Q: What does r2SCAN+rVV10 give for O2SnSr in Cmc21?
A: The hole eff. mass (directional harmonic avg.) is 0.466 m₀.

Task: estimate the LDA result for ordered In0.5Al0.5S0.75Se0.25 in Pm.
Answer: hole eff. mass (directional harmonic avg.) 0.516 m₀

Q: What does PBE give for ZrGeO4 in P21212?
A: The hole eff. mass (directional harmonic avg.) is 1.734 m₀.

Task: estimate the RPBE result for C2SiTi in P3m1 (-2.4% biaxial strain in the (0001) plane).
Answer: hole eff. mass (directional harmonic avg.) 0.633 m₀, E(ε) − E(0) 15.09 meV/atom and average in-plane stress (tensile positive) -8.228 GPa

Q: What does PBEsol give for HfS6SnSr2 in P-3m1?
A: The hole eff. mass (directional harmonic avg.) is 0.591 m₀.

Task: estimate the PBEsol result for a sheet of HfZrSe4 (+3% biaxial strain in its plane).
Answer: hole eff. mass (directional harmonic avg.) 0.177 m₀, E(ε) − E(0) 17.54 meV/atom and average in-plane stress σ_2D (+ tensile, − compressive) 2.223 N/m

Q: What does rSCAN give for ordered Ge0.125Si0.875 in Amm2 (-0.5% biaxial strain in the (100) plane)?
A: The hole eff. mass (directional harmonic avg.) is 0.209 m₀.

Task: estimate the PBE+D3(BJ) result for As6Ga7P in R3m.
Answer: hole eff. mass (directional harmonic avg.) 0.071 m₀

Task: estimate the PBE result for ZrO2 in P42/nmc (-1.5% biaxial strain in the (100) plane) (remark: doubtful).
Answer: hole eff. mass (directional harmonic avg.) 1.496 m₀

Task: estimate the PBEsol result for Cs3BrI2 in P4/mmm (+1.5% biaxial strain in the (001) plane, other dimensions held).
Answer: hole eff. mass (directional harmonic avg.) 1.089 m₀, E(ε) − E(0) 1.860 meV/atom and average in-plane stress (tensile positive) 0.469 GPa

Q: What does PBE give for lead(II) zirconate in Amm2 (+2% biaxial strain in the (001) plane) (remark: doubtful)?
A: The hole eff. mass (directional harmonic avg.) is 0.654 m₀.

Task: estimate the GLLB-SC result for ordered In0.25Ga0.75Se in Cm (+1.6% biaxial strain in the (100) plane).
Answer: hole eff. mass (directional harmonic avg.) 0.245 m₀

Q: What does RPBE give for ordered AlP0.5As0.5 in P3m1?
A: The hole eff. mass (directional harmonic avg.) is 0.348 m₀.

Task: estimate the PBEsol+U result for O6PbSr2Zr in Amm2.
Answer: hole eff. mass (directional harmonic avg.) 1.276 m₀

Task: estimate the PW91 result for HKO6V2 in R3 (remark: doubtful).
Answer: hole eff. mass (directional harmonic avg.) 4.281 m₀

Task: estimate the PBE+D3(BJ) result for KLaO6Sn2 in P4/mmm (+3% uniaxial strain along [001], other dimensions held).
Answer: hole eff. mass (directional harmonic avg.) 2.097 m₀

Task: estimate the r2SCAN result for La2YAlO6 in Amm2.
Answer: hole eff. mass (directional harmonic avg.) 1.143 m₀

Q: What does PBE give for Ge2LuO6Ta in Fm-3m?
A: The hole eff. mass (directional harmonic avg.) is 0.991 m₀.

Task: estimate the PBE result for Ge2HfO8Sn in P-4m2.
Answer: hole eff. mass (directional harmonic avg.) 1.276 m₀

Task: estimate the PBE+SOC result for a sheet of Sc2Se2Te (+3.6% biaxial strain in its plane).
Answer: hole eff. mass (directional harmonic avg.) 0.180 m₀, E(ε) − E(0) 20.35 meV/atom and average in-plane stress σ_2D (+ tensile, − compressive) 3.068 N/m

Task: estimate the PBEsol result for CdPb3Se2Te2 in R3m (+2.25% shear strain between [11-20] and [1-100]).
Answer: hole eff. mass (directional harmonic avg.) 0.277 m₀, E(ε) − E(0) 0.931 meV/atom and tangential stress 0.455 GPa

Q: What does PBE give for Mn2MoO7Sn in Cm (+2% biaxial strain in the (001) plane) (remark: doubtful)?
A: The hole eff. mass (directional harmonic avg.) is 2.375 m₀.

Task: estimate the PBEsol result for ordered In0.4Al0.6P0.4As0.6 in Imm2.
Answer: hole eff. mass (directional harmonic avg.) 0.197 m₀, G_VRH 35.77 GPa, modulus of elasticity (Hill average) 91.76 GPa, Hill-averaged Poisson ratio 0.283 and Vickers hardness predicted by an empirical model 5.401 GPa

Task: estimate the PBE result for SnSiO4 in Pmn21 (-0.5% biaxial strain in the (001) plane).
Answer: hole eff. mass (directional harmonic avg.) 1.601 m₀, E(ε) − E(0) 0.622 meV/atom and average in-plane stress (tensile positive) -1.754 GPa

Q: What does PBEsol give for ordered Na0.5Li0.5H in P4/mmm (+1% biaxial strain in the (001) plane)?
A: The hole eff. mass (directional harmonic avg.) is 0.668 m₀, the E(ε) − E(0) is 0.163 meV/atom and the average in-plane stress (tensile positive) is 0.701 GPa.

Q: What does PBE give for ordered Hg0.4Zn0.6S0.8Se0.2 in Imm2 (+3% shear strain between [100] and [010])?
A: The hole eff. mass (directional harmonic avg.) is 0.154 m₀, the E(ε) − E(0) is 0.934 meV/atom and the tangential stress is 0.423 GPa.

Task: estimate the PBEsol result for AlB3GaN5 in R3m (+1.5% biaxial strain in the (11-20) plane, other dimensions held).
Answer: hole eff. mass (directional harmonic avg.) 0.922 m₀, E(ε) − E(0) 7.274 meV/atom and average in-plane stress (tensile positive) 9.900 GPa

Q: What does PBEsol give for O8Si3Ti in P3m1 (+4.5% biaxial strain in the (10-10) plane, other dimensions held)?
A: The hole eff. mass (directional harmonic avg.) is 1.532 m₀, the E(ε) − E(0) is 64.29 meV/atom and the average in-plane stress (tensile positive) is 11.29 GPa.

Q: What does r2SCAN give for ordered Hg0.5Zn0.5S in Cm (+1.6% biaxial strain in the (001) plane)?
A: The hole eff. mass (directional harmonic avg.) is 0.272 m₀, the E(ε) − E(0) is 2.827 meV/atom and the average in-plane stress (tensile positive) is 1.290 GPa.

Q: What does PBE give for SnGeSi2O8 in Immm?
A: The hole eff. mass (directional harmonic avg.) is 1.498 m₀.

Q: What does revPBE give for GeHfO8Si2 in I-4m2?
A: The hole eff. mass (directional harmonic avg.) is 2.214 m₀.

Task: estimate the PBE result for MgSiTa2O8 in P2.
Answer: hole eff. mass (directional harmonic avg.) 1.868 m₀